Simulation summary

DFT-r2SCAN gives Ga$_5$As$_4$Sb (I$\bar{4}$) (remark: without LO-TO splitting) a top zone-centre optical mode of 261 cm⁻¹.
HSE12s gives CaY2AlO (P4/mmm) (remark: without LO-TO splitting) a top zone-centre optical mode of 403 cm⁻¹.
DFT-PBEsol predicts that ilmenite-type ZnSiO$_3$ (at 2.5 GPa) (remark: without LO-TO splitting) has a top zone-centre optical mode of 777 cm⁻¹.
PET-OMAD-S (machine-learned potential) gives Nb$_2$Se$_3$ (P2$_1$/m) (remark: without LO-TO splitting) a top zone-centre optical mode of 302 cm⁻¹.
DFT-PBEsol predicts that Mg$_3$Al$_2$O$_6$ (R3m) (remark: without LO-TO splitting) has a top zone-centre optical mode of 738 cm⁻¹.
DFT-r2SCAN predicts that Ti$_5$Pt$_3$ (P$\bar{4}$m2) (remark: without LO-TO splitting) has a top zone-centre optical mode of 353 cm⁻¹.
DFT-PBEsol gives Ga$_2$Al$_3$As$_3$Sb$_2$ (Imm2) (+3% biaxial strain in the (001) plane) (remark: without LO-TO splitting) a top zone-centre optical mode of 343 cm⁻¹.
PBEsol+D3 gives KAgO$_2$ (C2/m) (remark: doubtful: it relaxed to a cell whose proportions differ from the given one's by over 8%; without LO-TO splitting) a top zone-centre optical mode of 571 cm⁻¹.
PET-OMAD-S (machine-learned potential) gives In$_2$Ga$_2$As$_3$Sb (P3m1) (-1.6% uniaxial strain along [1-100]) (remark: without LO-TO splitting) a top zone-centre optical mode of 242 cm⁻¹.
rVV10 predicts that L1₂-ordered Pt$_3$Ag (+0.8% uniaxial strain along [001]) (remark: without LO-TO splitting) has a top zone-centre optical mode of 188 cm⁻¹.
DFT-PBEsol predicts that MgPd$_5$ (Cmmm) (-1.2% biaxial strain in the (001) plane) (remark: without LO-TO splitting) has a top zone-centre optical mode of 279 cm⁻¹.
DFT-r2SCAN gives Y$_4$PSb$_3$ (Cmmm) (remark: without LO-TO splitting) a top zone-centre optical mode of 226 cm⁻¹.
DFT-r2SCAN predicts that TiFeNiAl (F-43m) (+1.5% biaxial strain in the (001) plane) (remark: without LO-TO splitting) has a top zone-centre optical mode of 347 cm⁻¹.
DFT-PBEsol gives Zr$_6$AlSn (P4/mmm) (remark: without LO-TO splitting) a top zone-centre optical mode of 257 cm⁻¹.
DFT-PBEsol gives PtS (P4$_2$/mmc) (-1.5% uniaxial strain along [100], other dimensions held) (remark: without LO-TO splitting) a top zone-centre optical mode of 487 cm⁻¹.
PET-OMat-S (machine-learned potential) predicts that Pb$_3$SnSeTe$_3$ (P4/mmm) (+1% biaxial strain in the (001) plane) (remark: without LO-TO splitting) has a top zone-centre optical mode of 118 cm⁻¹.